Computed values

At the r2SCAN+rVV10 level, a shorted capacitor of tetragonal (P4mm) BaTiO3 (001) on SrO-ended SrRuO3(001) and under Al(001) (17 cation planes thick, ending in TiO2, cubic perovskite SrRuO3 and fcc Al strained to fit the film, abrupt single-domain model, polarized away from the top interface) (remark: not checked against measurements; an electrode reconstructed) shows an out-of-plane strain in the film's middle (relative to the bulk at the same in-plane lattice) of 0.3 %.
According to r2SCAN meta-GGA, lanthanum diffusing by the vacancy mechanism in PtAl2 (platinum dialuminide) in Fm-3m (occupying the Al lattice site, associated with a missing Al atom) (remark: not checked against measurements; may not be converged with the cell's size; the host rearranges differently round the pair and the lone vacancy) has a solute-vacancy binding energy (positive if they attract) of 1.58 eV.